We ran DFT-PBEsol on ScInN2 [P4/mmm] (remark: doubtful) and found that its static permittivity is 62.6.
When C3NZr4 [R-3m] is calculated with DFT-PBEsol, the density of states within about 0.2 eV of the Fermi level is 0.168 states/eV per atom.
We ran DFT-PBE on CIn2Te [R-3m] (at 0.5 GPa) and found that its volume is 20.8 Å³ per atom.
We ran DFT-PBE on delta-Ga3Ni5 (remark: doubtful: it includes the strain energy of another functional's geometry) and found that its energy of formation is -0.36 eV per atom.
We ran PET-MAD-S 1.6 (machine-learned potential) on Bi2Y [Cmce] and found that its energy of formation is -0.67 eV per atom.
When ordered KCl0.5Br0.5 [R-3m] (ε_biax = -1.6% in the (0001) plane) is calculated with DFT-PBE, the lattice constant a is 4.546 Å, the lattice constant c is 23.03 Å, the density is 2.340 g/cm³, the mean distance to the nearest neighbour is 3.226 Å, the shortest distance from Br to its first shell of neighbours is 3.304 Å and the longest distance from Br to its first shell of neighbours is 3.304 Å.
We ran DFT (r2SCAN) on ordered InSe0.75S0.25 [P-6m2] (remark: doubtful: it includes the strain energy of another functional's geometry) and found that its energy relative to the P3m1 order is 0.047 meV/atom.
We ran DFT-PBE on Ge2Pb3Si [P3m1] (at 1 GPa) and found that its volume is 31.8 Å³ per atom.
We ran DFT-PBE on S4VW [P-6m2] (uniaxial ε_[1-100] = +1%, ε_⊥ = 0) and found that its net moment is 0.13 μB per atom.
When NbO8Si2Zr [I-4m2] (ε_biax = +1.5% in the (110) plane) is calculated with DFT-PBEsol, the volume is 10.8 Å³ per atom.
When In2Te5 [I4/m] is calculated with HSE03, the computed band gap is 1.19 eV.
When Ag2ClF [R-3m] is calculated with DFT-PBE, the energy of formation is -0.68 eV per atom.